compound, symmetry, case, functional, remark, result
Sc₂InAlC, P4/mmm, -, PET-OMAD-S (machine-learned potential), -, lowest Γ-point phonon frequency excluding acoustic modes (imaginary reported as negative) 105.5 1/cm
SrPdP, I4₁md, -0.5% uniaxial strain along [100], MACE-MPA-0 (machine-learned potential), without LO-TO splitting, highest phonon wavenumber at q = 0 (without LO–TO splitting) 249 1/cm